Computed values

Ir$_3$Zr$_2$Li$_3$B (No. 160), C at the B position, site fraction 1/4; LDA; density of states within about 0.4 eV of the Fermi level 0.476 states/eV per atom
LaNi2SiGe (Fmm2); PBE (remark: doubtful); density of states within about 0.4 eV of the Fermi level 0.741 states/eV per atom
ZnInCdPt (No. 99); PBE; density of states within about 0.4 eV of the Fermi level 0.260 states/eV per atom
rock-salt NiO, Li at the Ni position, 25% Li substitution; PBEsol (remark: not the ground state; doubtful); density of states within about 0.4 eV of the Fermi level 0.670 states/eV per atom; net spin moment of the cell 0.000 μB; largest spin moment on one atom 0.000 μB
TaNbW2Se8 (P-6m2); LDA; density of states within about 0.4 eV of the Fermi level 0.375 states/eV per atom
ZrHfC (No. 31), Y at the Hf position, site fraction 1/8; LDA; density of states within about 0.4 eV of the Fermi level 0.692 states/eV per atom
Ni$_4$GeSi$_3$ (No. 6); LDA; density of states within about 0.4 eV of the Fermi level 0.304 states/eV per atom
FeMn (No. 221); PBE (remark: doubtful: the average over energy may be far from the value at the Fermi level itself, and can even change the other way); density of states within about 0.4 eV of the Fermi level 1.266 states/eV per atom
YFeCoB2 (I-4m2); revPBE; density of states within about 0.4 eV of the Fermi level 0.509 states/eV per atom
Zr$_6$CN$_3$ (No. 146); LDA; density of states within about 0.4 eV of the Fermi level 0.540 states/eV per atom
Ti$_5$Te$_4$ (No. 87); revTPSS; density of states within about 0.4 eV of the Fermi level 0.782 states/eV per atom
TiN (No. 139), neutral Ti vacancy, (001)-oriented, in-plane biaxial strain of +3%, supercell size 32 atoms; LDA; density of states within about 0.4 eV of the Fermi level 0.442 states/eV per atom